DFT results

Crystal & Symmetry & System & Functional & Remark & Result \\
\hline
(010) CoNb surface & No. 62 & 4.0 Å thick film & HSE06 & - & work function 4.56 eV \\
ZrCoSi & P21/m & - & PBEsol & - & bulk modulus 184 GPa \\
Y4Au3Al & Pmm2 & Cd substituting for Au (site 1 of 3), 1 in 12 & r²SCAN+SOC & - & density of states within about 0.4 eV of the Fermi level 0.747 states/eV per atom \\
(110) Ca$_3$Se$_4$Sn surface & No. 123 & 8.8 Å thick film & LDA & doubtful: it includes the strain energy of another functional's geometry & surface energy 0.55 J/m2 \\
MoNb$_2$Ru & No. 225 & neutral Ru vacancy defect (Vac$_{\mathrm{Ru}}$), 32-atom supercell & LDA & - & density of states within about 0.4 eV of the Fermi level 0.534 states/eV per atom \\
W3SeO12 & C2 & - & MACE-MPA-0 (machine-learned potential) & - & volume 11.7 Å³/atom \\
GeSeTe & P3m1 & sheet, 1 layer & rev-vdW-DF2 & doubtful & work function 5.34 eV \\
HfPtCuIn & F-43m & neutral O interstitial, 32-atom cell & r²SCAN & - & largest shift of a host atom 0.516 Å \\